Simulation summary

rev-vdW-DF2 run on elementary step SiN(CH3)2* + * → N(CH3)2* + Si* on Mo(110) finished: r(N···Si) of the scissile bond in the transition structure = 2.56 angstrom, magnitude of the imaginary frequency at the transition state in the rigid-slab approximation = 175 1/cm, net QTAIM charge on the adsorbate in the transition state = -0.54 e, ZPE correction to Ea,fwd = -0.06 eV
rev-vdW-DF2 run on elementary step SiIN(C(CH3)(NCH3))(CH3)* → SiI* + Me-amd* on the silicon-terminated (111) surface of CoSi2, Me-amd: N,N'-dimethylacetamidinate finished: r(N···Si) of the scissile bond in the transition structure = 2.46 angstrom, magnitude of the imaginary frequency at the transition state in the rigid-slab approximation = 62 1/cm, net QTAIM charge on the adsorbate in the transition state = -0.53 e, ZPE correction to Ea,fwd = -0.03 eV
rev-vdW-DF2 run on SiF3N(CH3)2* → N(CH3)2* + SiF3* on the Si-terminated (10-11) surface of hexagonal MoSi2 (remark: the saddle is mainly another motion than the bond's breaking) finished: r(N···Si) of the scissile bond in the transition structure = 1.94 angstrom, magnitude of the imaginary frequency at the transition state in the rigid-slab approximation = 31 1/cm, net QTAIM charge on the adsorbate in the transition state = -0.38 e, ZPE correction to Ea,fwd = 0.00 eV
rev-vdW-DF2 run on reaction SiN(C(CH3)(NCH(CH3)2))(CH(CH3)2)* → iPr-amd* + Si* on Co(0001), iPr-amd: N,N'-diisopropylacetamidinate (remark: the barrier may be far too high, as the path may not begin at the reactant's lowest pose) finished: r(N···Si) of the scissile bond in the transition structure = 2.56 angstrom, magnitude of the imaginary frequency at the transition state in the rigid-slab approximation = 127 1/cm, net QTAIM charge on the adsorbate in the transition state = -0.05 e, ZPE correction to Ea,fwd = -0.07 eV
rev-vdW-DF2 run on SiCl3N(CH3)2(ads) → N(CH3)2(ads) + SiCl3(ads) on NbSi2(10-12) with Si termination finished: r(N···Si) of the scissile bond in the transition structure = 2.46 angstrom, magnitude of the imaginary frequency at the transition state in the rigid-slab approximation = 129 1/cm, net QTAIM charge on the adsorbate in the transition state = -1.06 e, ZPE correction to Ea,fwd = -0.06 eV
rev-vdW-DF2 run on surface reaction SiI2N(C(CH3)(NCH(CH3)2))(CH(CH3)2)(ads) → iPr-AMD(ads) + SiI2(ads) on δ-Ni2Si(100) with Ni termination (lattice parameters b < a < c), iPr-amd: N,N'-diisopropylacetamidinate finished: r(N···Si) of the scissile bond in the transition structure = 2.44 angstrom, magnitude of the imaginary frequency at the transition state in the rigid-slab approximation = 91 1/cm, net QTAIM charge on the adsorbate in the transition state = -0.21 e, ZPE correction to Ea,fwd = -0.01 eV
rev-vdW-DF2 run on the reaction SiHN(CH3)2* → N(CH3)2* + SiH* on Si-terminated NiSi2(111) finished: r(N···Si) of the scissile bond in the transition structure = 2.60 angstrom, magnitude of the imaginary frequency at the transition state in the rigid-slab approximation = 198 1/cm, net QTAIM charge on the adsorbate in the transition state = -0.50 e, ZPE correction to Ea,fwd = -0.05 eV
rev-vdW-DF2 run on SiCl2N(C(CH3)(NCH(CH3)2))(CH(CH3)2)* → iPr-amd* + SiCl2* on the Co/Si-terminated CoSi(100) surface, iPr-amd: N,N'-diisopropylacetamidinate finished: r(N···Si) of the scissile bond in the transition structure = 2.70 angstrom, magnitude of the imaginary frequency at the transition state in the rigid-slab approximation = 74 1/cm, net QTAIM charge on the adsorbate in the transition state = -0.50 e, ZPE correction to Ea,fwd = -0.03 eV
rev-vdW-DF2 run on reaction Si(CH3)3(N(C(CH3)(NCH3))(CH3))* → Me-amd* + Si(CH3)3* on Cu(111), Me-amd: N,N'-dimethylacetamidinate finished: r(N···Si) of the scissile bond in the transition structure = 2.38 angstrom, magnitude of the imaginary frequency at the transition state in the rigid-slab approximation = 201 1/cm, net QTAIM charge on the adsorbate in the transition state = -0.20 e, ZPE correction to Ea,fwd = -0.02 eV
rev-vdW-DF2 run on the reaction Si(CH3)(N(C(CH3)(NCH3))(CH3))* → Me-amd* + SiCH3* on Ru(0001), Me-amd: N,N'-dimethylacetamidinate finished: r(N···Si) of the scissile bond in the transition structure = 2.56 angstrom, magnitude of the imaginary frequency at the transition state in the rigid-slab approximation = 56 1/cm, net QTAIM charge on the adsorbate in the transition state = 0.19 e, ZPE correction to Ea,fwd = 0.00 eV
rev-vdW-DF2 run on reaction SiHN(C(CH3)(NCH3))(CH3)* → Me-amd* + SiH* on Sc/Si-terminated ScSi(010) (axes c < a < b), Me-amd: N,N'-dimethylacetamidinate (remark: the program warned about an electronic state) finished: r(N···Si) of the scissile bond in the transition structure = 2.27 angstrom, magnitude of the imaginary frequency at the transition state in the rigid-slab approximation = 115 1/cm, net QTAIM charge on the adsorbate in the transition state = -1.15 e, ZPE correction to Ea,fwd = -0.03 eV
rev-vdW-DF2 run on SiClN(CH3)2(ads) → N(CH3)2(ads) + SiCl(ads) on Mo3Si(110) with Si termination finished: r(N···Si) of the scissile bond in the transition structure = 3.10 angstrom, magnitude of the imaginary frequency at the transition state in the rigid-slab approximation = 57 1/cm, net QTAIM charge on the adsorbate in the transition state = -0.93 e, ZPE correction to Ea,fwd = -0.04 eV